Calculated properties

With HSE06, we obtain for tetragonal NbZr4C4 [I4/m, no. 87] an elastic tensor component C33 of 349.6 GPa, an elastic tensor component C44 of 108.3 GPa, a Hill-averaged Poisson ratio of 0.244, a polycrystalline longitudinal elastic wave velocity vl of 7.458 km s⁻¹, a polycrystalline shear wave velocity of 4.340 km s⁻¹ and a θD from elastic constants of 596.1 K.
With GFN1-xTB (tight binding), we obtain for orthorhombic AlB4N3P2 [Fmm2, no. 42] (remark: doubtful) a harmonic mean of the directional hole effective masses of 0.395 mₑ.
Calculations on orthorhombic CuPtCe2Mg4 [Amm2, no. 38] (strained +3.38% in shear between [100] and [010]) with PET-OMat-S (machine-learned potential) yield a strain energy per atom of 4.016 meV per atom and a shear stress τ of 1.676 GPa.
With QSGW, we obtain for rhombohedral GaTlF6 [R-3, no. 148] a computed Eg^dir of 8.274 eV.
With PET-OMat-S (machine-learned potential), we obtain for CaTaNbIr3 [I4/mmm] an elastic tensor component C44 of 61.79 GPa, a Hill-averaged Poisson ratio of 0.326, a polycrystalline longitudinal elastic wave velocity vl of 3.892 km s⁻¹, a polycrystalline shear wave velocity of 1.978 km s⁻¹ and a θD from elastic constants of 254.2 K.
Calculations on trigonal GaInAg2O4 [P312, no. 149] with HSE06 yield a median of the energy distribution of optical transitions of 6.725 eV.
With PBEsol, we obtain for CaMgZr2O6 [Pmn21] a harmonic mean of the directional hole effective masses of 0.880 mₑ.
With r²SCAN+SOC, we obtain for Ti3SiB [Cmcm] a formation energy per atom of -0.64 eV atom⁻¹.
With MACE-MPA-0 (machine-learned potential), we obtain for CeYLi4In2 [P4/mmm] an atomic volume of 20.7 Å3/atom.
Calculations on AgNa2VSe4 [I-42m] with r2SCAN yield a formation energy per atom of -0.78 eV atom⁻¹.
Calculations on tetragonal cadmium(II) selenide (CdSe) [P4_2/mnm, no. 136] ((100) in-plane biaxial strain of +3%) with HSE06 (remark: doubtful: two programs disagree under PBEsol) yield a strain energy per atom of 8.701 meV per atom.
With PET-OMat-S (machine-learned potential), we obtain for tetragonal Bi2SnMg [P4/mmm, no. 123] an atomic volume of 28.6 Å3/atom.